Computed values

| compound | method | result |
|---|---|---|
| vapor-phase ligand redistribution PtCl₂(CO)₂ + Al(N(CH₃)₂)3 → Pt(N(CH₃)₂)Cl(CO)₂ + Al(N(CH₃)₂)2Cl | ωB97X-D3(BJ) | Pt-Cl distance (reacting bond in the first reactant) 2.28 Å; Pt-Cl Mayer bond order (reacting bond in the first reactant) 0.81; Hirshfeld charge on the Pt in the first reactant 0.33 e; Al-N distance (reacting bond in the second reactant) 1.78 Å; Al-N Mayer bond order (reacting bond in the second reactant) 1.11; Hirshfeld charge on the Al in the second reactant 0.58 e |
| the gas-phase protolysis Pt(CH3)CpCl2 + HCl → PtCpCl3 + CH4 | ωB97X-D3(BJ) | Pt-Cl distance (new bond in the first product) 2.30 Å; Pt-Cl Mayer bond order (new bond in the first product) 0.83; Hirshfeld charge on the Pt in the first product 0.52 e; H-C distance (new bond in the second product) 1.10 Å; H-C Mayer bond order (new bond in the second product) 1.00 |